Calculated properties

According to TASK, O vacancy with 2 added H atoms near the amorphous Al2O3/amorphous InGaZn4O7 interface (5.2 Å into the a-Al2O3 from interface 1) (remark: one site in one model; one charge is only metastable; includes a wider rearrangement of the stack; the same calculation in HSE06 missed its lab check) has a (+2/+1) charge transition level above the VBM of amorphous InGaZn4O7 of 5.10 eV and a (+2/0) charge transition level above the VBM of amorphous InGaZn4O7 of 2.34 eV. At the DFT-r2SCAN level, near-interfacial H_i defect in an a-HfO2/a-InGaZn4O7 stack (0.5 Å inside a-InGaZn4O7 from interface 2, coordinated by 1 O (q = +1) or 2 Zn (q = -1)) (remark: one site in one model; one charge is only metastable; its depth differs with its charge; the same calculation in HSE06 missed its lab check) shows a (+1/-1) charge transition level above the VBM of amorphous InGaZn4O7 of 2.35 eV.